DFT results

DFT (LDA) gives BaInTeO6 (space group #149) a density of states N(E) averaged over approximately E_F ± 0.4 eV of 0.736 states/eV per atom.
DFT (r2SCAN) predicts that a neutral Zr vacancy (site 1 of 3) in Zr6TiC7 (space group R-3m) (42-atom cell) has a density of states N(E) averaged over approximately E_F ± 0.4 eV of 0.257 states/eV per atom.
hybrid DFT (HSE06) gives HfZrMoSi2 (space group #65) a density of states N(E) averaged over approximately E_F ± 0.4 eV of 0.270 states/eV per atom, a maximum zone-centre phonon frequency ω_max of the modelled cell of 464.3 cm-1 and a ΔE_mix vs. P4/mbm Hf2MoSi2 and P4/mbm Zr2MoSi2 of -0.565 meV atom⁻¹.
WC gives Nb substituting for Ti (3-fold site) in Ti4GaC3 (space group P63/mmc) (12.5% Nb) a density of states N(E) averaged over approximately E_F ± 0.4 eV of 0.295 states/eV per atom.
DFT-PBEsol gives a neutral Sb-on-Sc antisite defect (site 2 of 2) in Sc4C2SbTe (space group #187) (32-atom host supercell) a density of states N(E) averaged over approximately E_F ± 0.4 eV of 0.378 states/eV per atom.
SOGGA gives Mn3ReAl2 (space group Amm2) a density of states N(E) averaged over approximately E_F ± 0.4 eV of 0.683 states/eV per atom and a ΔE_mix vs. I4/mmm Mn2Al and I4/mmm Re2Al of 21.77 meV atom⁻¹.
r2SCAN+SOC predicts that neutral interstitial Ge in Ca2Ir3PdGe4 (space group #115) (30-atom host supercell) has a density of states N(E) averaged over approximately E_F ± 0.4 eV of 0.450 states/eV per atom.
r2SCAN+SOC gives Ba2SrAg (space group #160) a density of states N(E) averaged over approximately E_F ± 0.4 eV of 1.177 states/eV per atom.
HISS predicts that Cu4GaGe (space group #12) has a density of states N(E) averaged over approximately E_F ± 0.4 eV of 0.173 states/eV per atom.
optB88-vdW gives a Hf-on-Sr substitution (14-fold site) in Sr3Pd (space group #63) (1 in every 18 substituted) a density of states N(E) averaged over approximately E_F ± 0.4 eV of 0.821 states/eV per atom.
DFT-PBEsol gives Mn substituting for Al in Ta2AlC MAX phase (space group P63/mmc) (25% Mn) a density of states N(E) averaged over approximately E_F ± 0.4 eV of 0.377 states/eV per atom.
hybrid DFT (HSE06) gives a neutral Hf monovacancy in HfFeIn5 (space group #47) (28-atom host supercell) a density of states N(E) averaged over approximately E_F ± 0.4 eV of 0.314 states/eV per atom, a net spin magnetic moment per cell of 0.000 μB and a max. atomic spin moment m_s of 2.880 μB.
DFT-PBEsol predicts that MgScSe2 (space group P-3m1) has a density of states N(E) averaged over approximately E_F ± 0.4 eV of 0.348 states/eV per atom.
DFT-PBEsol gives neutral interstitial La in La2Pd4Zn3In (space group #115) (30-atom host supercell) a density of states N(E) averaged over approximately E_F ± 0.4 eV of 0.568 states/eV per atom.
DFT (r2SCAN) predicts that C substituting for O (site 3 of 4) in SrLaTi2O6 (space group Pmn21) (1 in 24) has a density of states N(E) averaged over approximately E_F ± 0.4 eV of 0.214 states/eV per atom.
DFT (r2SCAN) gives Ba4Nb3O10 (space group #139) a density of states N(E) averaged over approximately E_F ± 0.4 eV of 0.273 states/eV per atom.
DFT (r2SCAN) gives WCoGe2Si2 (space group P4/mmm) a density of states N(E) averaged over approximately E_F ± 0.4 eV of 0.298 states/eV per atom.
HSE03 predicts that Rh5Ge7 (space group #107) has a density of states N(E) averaged over approximately E_F ± 0.4 eV of 0.349 states/eV per atom.
v2-sregTM gives Y6Te3Se2 (space group #12) a density of states N(E) averaged over approximately E_F ± 0.4 eV of 0.611 states/eV per atom.
DFT-PBEsol predicts that a Ti-on-Sc substitution (4-fold site) in Sc2CrC2 (space group #12) (1 in every 12 substituted) has a density of states N(E) averaged over approximately E_F ± 0.4 eV of 0.600 states/eV per atom.
AM05 gives a vanadium-on-Ti substitution in Ti3Cu (space group #221) (1 in every 24 substituted) a density of states N(E) averaged over approximately E_F ± 0.4 eV of 1.466 states/eV per atom.
DFT-PBEsol predicts that a Ta-on-Nb substitution in Nb2Ru6B (space group #225) (1 in every 8 substituted) has a density of states N(E) averaged over approximately E_F ± 0.4 eV of 0.716 states/eV per atom.
hybrid DFT (HSE06) gives a Mo-on-Hf substitution in Sc4Hf3TaN8 (space group #166) (1 in every 6 substituted) a density of states N(E) averaged over approximately E_F ± 0.4 eV of 0.207 states/eV per atom.
r2SCAN+D3(BJ) gives MoV4SSe9 (space group #160) a density of states N(E) averaged over approximately E_F ± 0.4 eV of 0.207 states/eV per atom, a spin polarisation of the electronic states near the Fermi level of 7.93 % and a max. atomic spin moment m_s of 1.188 μB.